1. GeSi2 [P3m1], neutral vacant Si site (Va_Si) (next to 1 Ge and 3 Si), 24-site supercell, μ_Ge at the Ge-rich limit: RPBE (remark: doubtful: it includes the strain energy of another functional's geometry) formation energy 2.79 eV